First-principles data

| compound | case | method | average In–F bond length [Å] | d<sub>avg</sub>(In–OH) [Å] | d<sub>avg</sub>(In–OH₂) [Å] | number of solute–outer water hydrogen bonds with the solute as donor | number of H-bonds accepted by the solute from the outer waters |
|---|---|---|---|---|---|---|---|
| [InF<sub>2</sub>(OH)(H<sub>2</sub>O)<sub>3</sub>] in water | singlet state, octahedral geometry | B3LYP-D4/C-PCM with 12 explicit outer waters | 2.107 | 2.104 | 2.249 | 7 | 6 |